Simulation summary

[HSE06] SrIr2Si2 in I4/mmm: calculated bandgap energy = 0.00 eV
[HSE06] ordered Si0.5Ge0.1Sn0.4 in I-4m2, tetragonal: calculated bandgap energy = 0.79 eV
[r2SCAN] Li2BeSi in F-43m, cubic: calculated bandgap energy = 0.58 eV
[HSE12s+SOC] LaZrCo2Si2 in P-3m1, trigonal, -2% (0001) biaxial strain: calculated bandgap energy = 0.00 eV